Simulation summary

compound; system; theory; remark; difference in gas-referenced transition-state energy between the covered and clean surfaces (covered − clean) [eV]
reaction Ru(PhEt)(chd)* → Ru(PhEt)* + chd* on Ru(0001) precovered with 5.0 O per nm²; 1.59 nm² cell, PhEt: ethylbenzene, chd: 1,3-cyclohexadiene; optB88-vdW//rev-vdW-DF2; "the same calculation in rev-vdW-DF2 missed its lab check on clean surfaces' barriers; the clean surface's value is doubtful; DFT didn't follow the whole path; it binds differently on the clean surface"; 2.17
reaction MoH2Cp2* → MoH2(Cp)* + (Cp)* on Mo(110) precovered with 4.6 H per nm²; supercell area of 1.75 nm²; rev-vdW-DF2; "this method missed its lab check on clean surfaces' barriers; the clean surface was searched harder than the layer; the clean surface's value is doubtful"; 0.09